Computed values

compound; symmetry; method; result
MoZr2; Fd-3m, No. 227; r2SCAN; "states at the Fermi level per eV per atom of its element (Zr 4d) 0.70; states at the Fermi level per eV per atom of its element (Mo 4d) 0.78"
GaPtCa; P63/mmc, No. 194; r2SCAN; "states at the Fermi level per eV per atom of its element (Ca 3d) 0.38; states at the Fermi level per eV per atom of its element (Pt 5d) 0.28; states at the Fermi level per eV per atom of its element (Ga 4s) 0.069; states at the Fermi level per eV per atom of its element (Ga 4p) 0.90"